DFT results

the reaction Ru(CH2CHCHCH2)(PhEt)* + O* → Ru(CH2CHCHCH2)* + cyclo[C(CH2CH3)(O)CHCHCHCHCH]* on Ru(0001) precovered with 5.0 O per nm², 1.59 nm² cell, PhEt: ethylbenzene
functional: RPBE//rev-vdW-DF2
remark: a pose with a barely broken bond is lower; an adsorbed state may be short-lived; the barrier may be far too high, as the path may not begin at the reactant's lowest pose; the barrier may be too low, as DFT didn't follow the whole path; DFT didn't follow the whole path
barrier height from the separately adsorbed reactants: 0.89 eV

clean Ge(001)-(2×1), reaction SiH3Cl(g) → SiH2Cl* + H* (dissociative adsorption; SiH2Cl goes to the Sn atom and H to the Ge atom) at neighbouring atoms of two dimers in one row (bare Ge and bare Sn), 2.56 nm² surface cell
functional: transition-state theory on r2SCAN+rVV10
remark: this method missed its lab check on barriers
log₁₀ of the rate of crossing the barrier from the gas, per free site, in s⁻¹, at p = 1 Torr and T = 300 °C: -0.8
log₁₀ of the rate of crossing the barrier from the gas, per free site, in s⁻¹, at p = 1 Torr and T = 400 °C: -0.5
log₁₀ of the rate of crossing the barrier from the gas, per free site, in s⁻¹, at p = 1 Torr and T = 500 °C: -0.2
log₁₀ of the first-order rate constant for reaction from the adsorbed state, in s⁻¹, at 300 °C: 6.4
log₁₀ of the first-order rate constant for reaction from the adsorbed state, in s⁻¹, at 400 °C: 7.1
log₁₀ of the first-order rate constant for reaction from the adsorbed state, in s⁻¹, at 500 °C: 7.7